Simulation summary

MACE-MPA-0 (machine-learned potential) predicts that V2W2CN3 (Pmm2) (+2% biaxial strain in the (001) plane) has a volume of 9.7 Å³ per atom. LDA gives B3GaN2P2 (No. 25) (at 8 GPa) (remark: doubtful) a hole mass (harmonic mean over directions) of 0.265 m_e. PBE gives Ba2IrMgO6 (No. 225) (on the lattice of Sr2MgIrO6) a density of states within about 0.2 eV of the Fermi level of 0.421 states/eV per atom, a spin polarisation near the Fermi level of 21.40 % and a largest spin moment on one atom of 1.171 μB. PBE predicts that S2Zr (No. 137) has a computed smallest direct gap of 0.844 eV. HSE06 predicts that S2Sb6Se3Te4 (No. 8) (remark: doubtful: the gap is so narrow that the bands may be crossed or inverted) has a computed smallest direct gap of 0.033 eV. PBE predicts that Cd4SSeTe2 (No. 10) has a bulk modulus of 55 GPa. WC gives O8SiTi2W (No. 6) a computed band gap of 0.00 eV. r²SCAN gives Ag4Au3In5 (No. 8) (-2.25% biaxial strain in the (010) plane) (remark: doubtful) an energy relative to the unstrained cell of 9.620 meV/atom. PBE predicts that O6Pb2TiZr (No. 25) has a lattice constant a of 4.035 Å, a lattice constant b of 7.987 Å, a lattice constant c of 4.450 Å, a density of 7.521 g/cm³ and a mean distance to the nearest neighbour of 2.044 Å. MACE-MPA-0 (machine-learned potential) gives BaNaP6 (No. 8) (+2.25% shear strain between [001] and [010]) an energy relative to the unstrained cell of -0.015 meV/atom and a shear stress of -0.010 GPa. PBE+U predicts that Sr2SbVO6 (P4/mmm) has a net moment of 0.19 μB per atom. LDA gives Co3Pt2Cu3 (P4mm) (+3.6% shear strain between [001] and [110]) a density of states within about 0.2 eV of the Fermi level of 0.910 states/eV per atom, a spin polarisation near the Fermi level of -51.78 % and a largest spin moment on one atom of 1.644 μB. BLYP gives AlGaP2 (No. 156) (-1.6% uniaxial strain along [0001]) a mean electron mass of 0.13 electron masses. r2SCAN+rVV10 gives Al2InN3 (No. 36) (+1.5% uniaxial strain along [001], other dimensions held) a computed band gap of 1.85 eV. PBE predicts that YNiGe3 (Cmmm) (remark: doubtful: it includes the strain energy of another functional's geometry) has an energy of formation of -0.58 eV per atom. WC predicts that Ga2PSb (No. 160) (at 8 GPa) has a density of states within about 0.2 eV of the Fermi level of 0.032 states/eV per atom. PET-MAD-S 1.6+D3(BJ) (machine-learned potential) predicts that SSeZn2 (No. 115) has a volume of 20.8 Å³ per atom. PBE predicts that Tl2ClBr (P4/mmm) (remark: doubtful) has a mean electron mass of 0.23 electron masses. PBE0 predicts that AsIn3P2 (No. 156) has a computed smallest direct gap of 1.666 eV. PBE gives Ru3Ni3P4 (Pmm2) (+1.6% uniaxial strain along [001]) a volume of 13.0 Å³ per atom. GFN1-xTB (tight binding) predicts that C3Ge (No. 187) has a volume of 14.0 Å³ per atom. AM05 predicts that RuIr3O8 (R-3) (-0.8% biaxial strain in the (0001) plane) has a volume of 9.5 Å³ per atom. PW91 gives an atomically thin sheet of GePb3SSe7 (on the lattice of Sn3GeSSe7) a work function of 5.81 eV. SevenNet-0 (machine-learned potential) gives In2Ga2PAs3 (R3m) an energy of formation of -0.27 eV per atom. PET-OMAD-S (machine-learned potential) predicts that GaN4Y3 (No. 156) has a volume of 15.8 Å³ per atom. WC predicts that Co2Si-type GeNi2 (-1% biaxial strain in the (100) plane) has a density of states within about 0.4 eV of the Fermi level of 0.469 states/eV per atom, an energy relative to the unstrained cell of 2.306 meV/atom and a mean in-plane stress, positive in tension of -3.290 GPa. LDA gives K2NiF4-type Ca2O4Si (remark: doubtful: it includes the strain energy of another functional's geometry) an energy of formation of -3.39 eV per atom. When Ca2O4Si (β (larnite), P21/c) is measured, the formation enthalpy is -2255 kJ/mol (298.15 K). r²SCAN predicts that BaO3Ti (No. 221) (on the lattice of PbTiO3) (remark: doubtful) has a hole mass (harmonic mean over directions) of 1.153 m_e. HSE06@PBE gives an atomically thin sheet of AlBP2 a computed band gap of 2.34 eV. PBE+D3 gives matlockite-type BaFI (No. 129) (remark: doubtful) a hole mass (harmonic mean over directions) of 0.888 m_e. PBE gives Se4SnV (No. 164) a net moment of 0.19 μB per atom. PBE predicts that HfN2Zr (No. 123) has a density of states within about 0.2 eV of the Fermi level of 0.320 states/eV per atom, a mean Fermi velocity of 9.806 10⁵ m/s, a shear modulus (Hill average) of 153.4 GPa, a Young's modulus (Hill average) of 384.6 GPa, an elastic constant C11 of 456.6 GPa and an elastic constant C12 of 206.5 GPa.